Simulation summary

Ti<sub>2</sub>TaNb<sub>8</sub> intermetallic (#12)
functional: HSE06
calculated bandgap: 0.00 eV

ordered PbS<sub>0.5</sub>Te<sub>0.5</sub> (#12), (001) surface, thickness t = 21.5 Å
functional: r2SCAN+rVV10
calculated bandgap: 0.74 eV

TiCoPtGa, (100) film, about 10 Å thick, with In for the outermost Ga
functional: HISS
calculated bandgap: 0.00 eV

ruthenium tungsten oxide (RuWO<sub>5</sub>) (#38), (110) surface, thickness t = 4.0 Å
functional: r²SCAN
remark: doubtful: the gap is so narrow that the bands may be crossed or inverted
calculated bandgap: 0.04 eV

ordered YCdAl<sub>0.75</sub>Ga<sub>0.25</sub> (#44)
functional: PBEsol
calculated bandgap: 0.00 eV

titanium rhodium arsenide (TiRhAs) (#216)
functional: PBEsol
calculated bandgap: 0.81 eV

ordered Sn<sub>0.6</sub>Ge<sub>0.4</sub>S<sub>0.4</sub>Se<sub>1.6</sub> (#8)
functional: HSE06+D3
calculated bandgap: 1.01 eV

LiSrZnF6 (P312), (11-20) surface, 7.7 Å film
functional: HSE12s
calculated bandgap: 0.00 eV

BaSrPdAl intermetallic (#160), (11-20) surface, thickness t = 8.8 Å
functional: HSE03
calculated bandgap: 0.00 eV

CsLi3Ta4S12 (Im-3)
functional: HSE06
calculated bandgap: 0.65 eV

CsSnBi (P63mc), (10-10) surface, 7.9 Å film
functional: PBEsol
calculated bandgap: 0.00 eV

francium thallium rhodium fluoride (Fr<sub>2</sub>TlRhF<sub>6</sub>) (#225)
functional: TM
calculated bandgap: 2.27 eV

Cd<sub>3</sub>S<sub>2</sub>Se (#43), (010) surface, thickness t = 6.3 Å
functional: HSE12
calculated bandgap: 2.92 eV

CsAlTe2 (C2/c), (100) surface, 11.1 Å film
functional: sX-LDA
calculated bandgap: 2.02 eV

Fe<sub>3</sub>Co intermetallic (#129), (100) surface, thickness t = 4.2 Å
functional: r²SCAN
calculated bandgap: 0.00 eV

SrAu<sub>2</sub>Cu intermetallic (#166), (10-10) surface, thickness t = 7.7 Å
functional: HSE06
calculated bandgap: 0.00 eV

hafnium niobium tungsten nitride (HfNb<sub>2</sub>WN<sub>4</sub>) (#187), (11-20) surface, thickness t = 5.9 Å
functional: r²SCAN
calculated bandgap: 0.00 eV

Zr2InAl (P4/mmm)
functional: HSE06
calculated bandgap: 0.00 eV

ordered Cs<sub>0.25</sub>Rb<sub>0.25</sub>Li<sub>0.5</sub>Br (#44)
functional: HSE06
calculated bandgap: 5.36 eV

scandium silver germanide (ScAgGe) (#187), (11-20) surface, thickness t = 8.6 Å
functional: HSE06
calculated bandgap: 0.00 eV

Hf2Sb (I4/mmm), (001) surface, 4.7 Å film
functional: HSE06
calculated bandgap: 0.00 eV

CdSn7O8 (Pmm2), sheet, 2 layers
functional: r2SCAN+rVV10
calculated bandgap: 0.34 eV

Ac<sub>2</sub>H<sub>4</sub>S<sub>2</sub>Sr (#139), (100) surface, thickness t = 8.3 Å
functional: PBEsol
calculated bandgap: 1.34 eV

BaTiAsPO8 (P3)
functional: LDA
calculated bandgap: 2.89 eV